DFT results

SbAlP2 (P-4m2, No. 115), under 2 GPa / LDA / DOS within ~0.2 eV of EF: 0.383 states/eV per atom / Fermi velocity averaged over the Fermi surface: 5.428 10⁵ m/s
C10H6Cl2N2O4 (P-1, No. 2), (001)-plane biaxial strain: -1% / HSE06+D3(BJ) / theoretical band gap: 2.40 eV
CsCl-type rhodium aluminide, +1.5% (001) biaxial strain, out-of-plane dimension fixed / HSE06 / theoretical band gap: 0.00 eV
CaScZn2Ge2 (P-3m1) / PBEsol / theoretical band gap: 0.00 eV
VRh (P4/mmm) / r2SCAN / Debye temperature from elastic constants: 456.1 K
Co3PO8 (R-3m, No. 166), under 20 GPa / PBEsol / DOS within ~0.4 eV of EF: 0.631 states/eV per atom / spin polarisation in the vicinity of the Fermi level: -64.47 % / maximum local spin moment: 0.530 Bohr magnetons
CaMg2AsSb (P3m1, No. 156) / PET-OMat-S (machine-learned potential) / enthalpy of formation: -0.80 eV per atom
Co6PtGe4 (P3m1), -1.5% biaxial strain in the (0001) plane / PET-OMat-S (machine-learned potential) / strain energy: 4.610 meV/atom / average of the two in-plane principal stresses (tension taken as positive): -3.790 GPa